Calculations on K4Br2ClF (space group Imma) with r2SCAN+rVV10 yield an electron occupation of the 3p subshell per potassium atom of 6.0, an occupied K 3p band centre relative to the VBM of -11.74 eV, an electron occupation of the 4p subshell per bromine atom of 5.8, an occupied Br 4p band centre relative to the VBM of -0.75 eV, an electron occupation of the 3p subshell per chlorine atom of 5.8 and an occupied Cl 3p band centre relative to the VBM of -1.56 eV.
Calculations on Bi4 Ge1 Se7 (space group P-3m1) with r2SCAN+rVV10 yield a dE_g/dP of -142 meV/GPa, a calculated hydrostatic deformation potential of the gap (dE_g/dlnV) of 4.69 eV, a calculated V(∂E_g^dir/∂V) of 4.69 eV and a B of 33.1 GPa.
Calculations on Se4 Ti1 V2 (space group C2/m) with r2SCAN yield a volume per atom of 19.8 Å^3/atom.
Calculations on Hf1 Ni1 Rh2 (space group P4/mmm) with r2SCAN yield a log-log slope of magnetic moment versus volume of 3.83 and a B of 213 GPa.